Calculated properties

When orthorhombic aluminium tungstate is calculated with vdW-DF-cx, the ΔEf is -2.45 eV atom⁻¹.
We ran HSE06+D3 on K₃Mo₁₀O₃₀ [C2/m] and found that its ΔEf is -1.91 eV atom⁻¹.